Tl2Cu2ZrS4(010) surface (C2/m), 3.7 Å thick
functional: r2SCAN
electron affinity: 4.20 eV

Ti3Ni4 (R-3), Ta_Ti defect, on 1 of 12 sublattice sites
functional: r2SCAN
density of states within about 0.4 eV of the Fermi level: 0.778 states/eV per atom

ZrSiTe (P4/nmm), sheet, 1 layer
functional: LDA
cleavage energy: 0.43 J/m²

Hg2Zn3Se4Te (R3m), Vac_Zn (q = 0) defect (next to 4 Se), 40-atom simulation cell
functional: HSE06
calculated widest gap near the Fermi level: 0.879 eV
calculated gap between filled and empty levels: 0.000 eV

FeIr2Pd (R-3m), (11-20) surface, 4.0 Å film
functional: PBEsol
density of states within about 0.2 eV of the Fermi level: 1.235 states/eV per atom
spin polarisation near the Fermi level: 5.59 %
largest spin moment on one atom: 2.659 μB

AgHg3BiO6 (R-3c)
functional: r2SCAN
remark: doubtful: the cell is unstable against strain in DFT
elastic constant C44: 19.94 GPa
Poisson's ratio (Hill average): 0.335
longitudinal speed of sound in a polycrystal: 2.948 km/s
transverse speed of sound in a polycrystal: 1.467 km/s
elastic Debye temperature: 193.9 K

FeSi2 (Cmce), Pd_Si defect (site 2 of 2), on 1 of 16 sublattice sites
functional: r2SCAN+rVV10
calculated widest gap near the Fermi level: 0.223 eV
calculated gap between filled and empty levels: 0.223 eV
expt.: undoped FeSi2 (Cmce): band gap = 0.87 eV (direct, optical absorption)

NbPdZn2 (P4/mmm), (110) surface, 8.1 Å film
functional: HSE06
calculated band gap: 0.00 eV

Zr4Ru7Si6 (Im-3m), Ti_Zr defect, on 1 of 8 sublattice sites
functional: PET-OMAD-S (machine-learned potential)
substitution energy: 0.62 eV

Cu3AsSe4 (Pmn21), neutral Cu-on-As antisite, 32-atom cell, from the pure elements
functional: PBEsol
formation energy: 0.06 eV

NiSnSb (R-3m), (0001) surface, 7.0 Å film
functional: rMS-RPBEl
work function: 4.22 eV

NiAg2Al5 (R3m), (11-20) surface, 7.1 Å film
functional: HSE12
remark: doubtful: the cells may differ in a second way, such as a distortion that only some of them made, so their differences needn't come from the stated change
density of states within about 0.2 eV of the Fermi level: 0.358 states/eV per atom

MgPb4Se5 (C2/m), (100) surface, 18.3 Å film
functional: r2SCAN
ionization potential: 4.53 eV

Pd (Fm-3m)
functional: r2SCAN+SOC
density of states within about 0.2 eV of the Fermi level: 2.107 states/eV per atom
mean Fermi velocity: 2.906 10⁵ m/s

HfTiZr2O2 (Pm)
functional: PBEsol
transverse speed of sound in a polycrystal: 3.370 km/s
elastic Debye temperature: 456.9 K

Y2VIr3 (R-3m), Y_V (q = 0) defect, 24-atom simulation cell
functional: r2SCAN
density of states within about 0.4 eV of the Fermi level: 0.526 states/eV per atom

CdZn3STe3 (Pmm2), Sb_Te defect (next to 2 Cd and 2 Zn), on 1 of 12 sublattice sites
functional: LC-ωPBE
remark: doubtful
calculated widest gap near the Fermi level: 4.711 eV
net spin moment of the cell: 1 μB

Nb5WMn4(101) surface (P4/mmm), 12.0 Å thick
functional: r2SCAN
work function: 3.93 eV

V2MoCr (Fm-3m), Va_V (q = 0) defect, 32-atom simulation cell
functional: r2SCAN
mean outward shift of the defect site's first shell of neighbours: -0.078 Å
largest shift of a host atom: 0.134 Å

HfW2TiO8(100) surface (Imm2), 10.1 Å thick
functional: PET-OMAD-S (machine-learned potential)
surface energy: 1.05 J/m²

Au4In4Te3Se5 (P1)
functional: PBEsol
formation energy: -0.26 eV per atom

KNaTiF6 (P312), Cu_i (q = 0) defect, 27-atom supercell, referenced to the pure elements
functional: HSE06
remark: doubtful: it includes the strain energy of another functional's geometry
formation energy: 2.68 eV

Cs2NaLiTeSe (I212121)
functional: PBEsol
bulk modulus: 18 GPa

Hf3CSb (Cmcm)
functional: PBEsol
density of states within about 0.2 eV of the Fermi level: 0.400 states/eV per atom
shear modulus (Hill average): 84.61 GPa
Young's modulus (Hill average): 214.8 GPa
Poisson's ratio (Hill average): 0.269
longitudinal speed of sound in a polycrystal: 4.604 km/s
transverse speed of sound in a polycrystal: 2.587 km/s